We ran r2SCAN on La5Ga2 (C2/c) (spin-paired calculation) and found that its ρ is 6.35 g/cm3, its cohesive energy Ec is 4.00 eV/atom and its DOS at EF is 1.087 per eV per atom.
When CuAl3As2Se2 (P-4m2) (face: (1 1 4)) is calculated with a learned potential, on slabs that it relaxed and DFT didn't, the average surface energy of the equilibrium crystal shape from slabs relaxed with a machine-learned potential rather than DFT is 0.68 J/m², the percentage area of the dominant form in the equilibrium habit, from slabs optimised with a machine-learned interatomic potential and not DFT is 40 %, the equilibrium morphology flatness from MLFF-optimised slabs without DFT re-optimisation is 2.17, the elongation of the equilibrium crystal shape from slabs relaxed with a machine-learned potential rather than DFT is 1, the sphericity Ψ of the Wulff construction from slabs optimized with a machine-learned interatomic potential and not with DFT is 0.83 and the area fraction of {114} facets in the Wulff shape (MLIP-relaxed slabs, no DFT relaxation) is 33 %.
When AgInTeSe (I212121) is calculated with r2SCAN+rVV10, the theoretical minimum direct band gap is 0.46 eV.
When Na5AgGe2S7 (C2/c) is calculated with HSE06, the theoretical minimum direct band gap is 2.95 eV and the bandgap calculated with spin–orbit coupling (SOC) is 2.93 eV.
When the (0001) surface of WRu3 (P63/mmc) is calculated with r2SCAN, the adsorption energy of H2O calculated with the r²SCAN functional is -0.59 eV.
When Mg2Co3Si (P6_3/mmc) is calculated with r2SCAN, the mean atomic volume is 13.2 Å3/atom.
We ran r2SCAN on TlSe-type InGaSe2 (I4/mcm) and found that its formation energy from the elements is -0.59 eV/atom.
When CaAu4Cd2 (I4/mmm) is calculated with r2SCAN, the net magnetic moment μ is 0.00 μB per atom.
We ran r2SCAN+rVV10 on Co2Ta4Se13 (C2/m) and found that its area-normalized exfoliation energy is 20.88 meV Å⁻².
When Zr3Sn2S8 (C2/m) is calculated with r2SCAN, the formation energy from the elements is -1.34 eV/atom.
We ran HSE06 on Ga2GeO5 (Cmcm) and found that its theoretical energy band gap is 4.49 eV.
When the (0001) TbHfON surface (R3m) is calculated with r2SCAN (remark: on the Tb side of (0001), with the saddle 0.94 eV below the gas), the dissociative adsorption barrier of gas-phase N2 (r2SCAN) is 0.00 eV.